Computed values

r²SCAN+rVV10 run on trisilylamine adsorbed on fluorinated bixbyite In2O3(111), with 3.4 bridging F per nm², coverage 0.56 per nm², intact (remark: at best metastable, as a reacted form is lower in r2SCAN+rVV10; a bond of the surface opens) finished: deformation energy of the surface = 0.97 eV, deformation energy of the adsorbate = 1.55 eV, interaction energy of the deformed adsorbate and surface = -3.77 eV, nonlocal dispersion term of the adsorption energy = -0.59 eV
r²SCAN+rVV10 run on Ta(NMe2)5 adsorbed on GaN(0001), with NH2 on three in four of the top Ga atoms and NH3 on the rest, coverage 0.95 per nm², intact (remark: the slab has an unscreened polarization field) finished: deformation energy of the surface = 0.00 eV, deformation energy of the adsorbate = 0.05 eV, interaction energy of the deformed adsorbate and surface = -0.81 eV, nonlocal dispersion term of the adsorption energy = -0.66 eV
r²SCAN+rVV10 run on acetylacetone (enol) adsorbed on hydroxylated tetragonal SrTiO3(001), SrO-ended, with 3.3 OH that bridge two Sr and 3.3 lattice OH per nm², coverage 0.83 per nm², intact (remark: the real surface's reconstruction is left out; the surface is metastable, as it has a lower form; at best metastable, as a reacted form is lower in r2SCAN+rVV10; a bond of the surface opens) finished: deformation energy of the surface = 1.99 eV, deformation energy of the adsorbate = 2.30 eV, interaction energy of the deformed adsorbate and surface = -5.63 eV, nonlocal dispersion term of the adsorption energy = -0.46 eV
r²SCAN+rVV10 run on Sn(NMe2)4 adsorbed on bare β-Si3N4(0001), coverage 0.67 per nm², intact (remark: the surface is metastable, as it has a lower form) finished: deformation energy of the surface = 1.91 eV, deformation energy of the adsorbate = 3.10 eV, interaction energy of the deformed adsorbate and surface = -10.89 eV, nonlocal dispersion term of the adsorption energy = -1.04 eV
r²SCAN+rVV10 run on InMe3 adsorbed on Si(111), with one OH on each top Si atom, coverage 0.87 per nm², intact (remark: an idealized termination; at best metastable, as a reacted form is lower in r2SCAN+rVV10) finished: deformation energy of the surface = 0.15 eV, deformation energy of the adsorbate = 0.08 eV, interaction energy of the deformed adsorbate and surface = -1.05 eV, nonlocal dispersion term of the adsorption energy = -0.31 eV
r²SCAN+rVV10 run on atomic N adsorbed on InP(100)-(2×2), ending in P dimers with one H each, coverage 0.72 per nm² (remark: at best metastable, as a reacted form is lower in r2SCAN+rVV10) finished: deformation energy of the surface = 1.47 eV, interaction energy of the deformed adsorbate and surface = -5.44 eV, nonlocal dispersion term of the adsorption energy = -0.07 eV, zero-point energy change on adsorption = 0.10 eV, highest harmonic wavenumber of the adsorbate = 938 cm-1
r²SCAN+rVV10 run on AsH3/monoclinic HfO2(001) adsorption system, bare surface, coverage 0.95 per nm², intact (remark: the surface is metastable, as it has a lower form) finished: deformation energy of the surface = 0.10 eV, deformation energy of the adsorbate = 0.07 eV, interaction energy of the deformed adsorbate and surface = -0.99 eV, nonlocal dispersion term of the adsorption energy = -0.22 eV, zero-point energy change on adsorption = 0.07 eV, highest harmonic wavenumber of the adsorbate = 2293 cm-1
r²SCAN+rVV10 run on N2H4 on hydroxylated wurtzite-phase ZnO(0001) carrying 5.6 μ-OH groups per nm², coverage 0.92 per nm², intact (remark: the slab has an unscreened polarization field; a bond of the surface opens) finished: deformation energy of the surface = 1.06 eV, deformation energy of the adsorbate = 0.26 eV, interaction energy of the deformed adsorbate and surface = -3.00 eV, nonlocal dispersion term of the adsorption energy = -0.22 eV, zero-point energy change on adsorption = 0.10 eV, highest harmonic wavenumber of the adsorbate = 3460 cm-1
r²SCAN+rVV10 run on BCl3 on fluorinated α-Al2O3(1-102) (8.2 terminal and 8.2 bridging F per nm²), coverage 0.82 per nm², intact (remark: the surface is metastable, as it has a lower form; a bond of the surface opens) finished: deformation energy of the surface = 0.80 eV, deformation energy of the adsorbate = 0.14 eV, interaction energy of the deformed adsorbate and surface = -1.65 eV, nonlocal dispersion term of the adsorption energy = -0.28 eV, zero-point energy change on adsorption = 0.03 eV, highest harmonic wavenumber of the adsorbate = 1075 cm-1
r²SCAN+rVV10 run on aniline adsorbed on bare anatase TiO2(001), coverage 0.78 per nm², intact (remark: the real surface's reconstruction is left out; the surface is metastable, as it has a lower form; a bond of the surface opens) finished: deformation energy of the surface = 0.58 eV, deformation energy of the adsorbate = 0.10 eV, interaction energy of the deformed adsorbate and surface = -2.63 eV, nonlocal dispersion term of the adsorption energy = -0.37 eV
r²SCAN+rVV10 run on GeH4 adsorbate on a bare hexagonal La2O3(0001) slab, coverage 0.83 per nm², intact finished: deformation energy of the surface = 0.00 eV, deformation energy of the adsorbate = 0.00 eV, interaction energy of the deformed adsorbate and surface = -0.31 eV, nonlocal dispersion term of the adsorption energy = -0.16 eV, zero-point energy change on adsorption = 0.04 eV, highest harmonic wavenumber of the adsorbate = 2178 cm-1
r²SCAN+rVV10 run on SiH2(NEt2)2 adsorbed on bare Cu2O(111), coverage 0.81 per nm², intact (remark: at best metastable, as a reacted form is lower in r2SCAN+rVV10) finished: deformation energy of the surface = 1.05 eV, deformation energy of the adsorbate = 2.15 eV, interaction energy of the deformed adsorbate and surface = -5.10 eV, nonlocal dispersion term of the adsorption energy = -0.86 eV
r²SCAN+rVV10 run on acetylacetone (enol) adsorbed on bare TiC(100), coverage 0.82 per nm², intact (remark: a bond of the surface opens) finished: deformation energy of the surface = 2.33 eV, deformation energy of the adsorbate = 4.83 eV, interaction energy of the deformed adsorbate and surface = -8.33 eV, nonlocal dispersion term of the adsorption energy = -0.55 eV
r²SCAN+rVV10 run on hexafluorobutadiene adsorbed on Si0.5Ge0.5(100), with OH on each dimer's Si and H on its Ge, on alternate sides of the row, coverage 0.82 per nm², intact (remark: one random arrangement of the alloy; at best metastable, as a reacted form is lower in r2SCAN+rVV10) finished: deformation energy of the surface = 0.01 eV, deformation energy of the adsorbate = 0.01 eV, interaction energy of the deformed adsorbate and surface = -0.52 eV, nonlocal dispersion term of the adsorption energy = -0.26 eV
r²SCAN+rVV10 run on (2,4-dimethylpentadienyl)(ethylcyclopentadienyl)ruthenium adsorbed on bare W(110), coverage 0.88 per nm², intact (remark: partly dissociated, with a bond stretched by over 18%) finished: deformation energy of the surface = 0.35 eV, deformation energy of the adsorbate = 9.05 eV, interaction energy of the deformed adsorbate and surface = -13.92 eV